Simulation summary

crystal & system & method & remark & Fermi-referenced Mo 3d5/2 XPS binding energy calibrated to a single measured peak [eV] & XPS chemical shift of Mo 3d5/2 from the substrate component [eV] \\
\hline
clean Mo(110) & surface Mo atom (bonded to 10 Mo, and to N of the adsorbate; 0.1 Å above the adsorbate-free surface's top heavy atom) beside intact adsorbed aniline, adsorbed at a surface density of 0.89 × 10¹⁴ per cm² & RPBE ΔSCF on r²SCAN+rVV10 geometries & its lab check passed, but had no case like this & 227.84 & -0.06 \\